{"compound": "Al2LaInSi", "space_group": "I4mm", "method": "DFT (PBEsol)", "wavenumber of the lowest-lying optical phonon at the Brillouin zone centre (negative if imaginary) [cm⁻¹]": 85.65, "phonon resistivity ρph perpendicular to c at T = 300 K [μΩ-cm]": 37.49, "phonon-induced electrical resistivity in the c direction at 300 K [μΩ-cm]": 26.42, "electron-phonon mass enhancement parameter λ": 0.605, "electron mean free path λ (300 K) [nm]": 5.301}
{"compound": "RuSe2", "space_group": "C2/m", "system": "+3.6% shear strain between [001] and [010]", "method": "r²SCAN+D3(BJ)", "wavenumber of the lowest-lying optical phonon at the Brillouin zone centre (negative if imaginary) [cm⁻¹]": 104.5}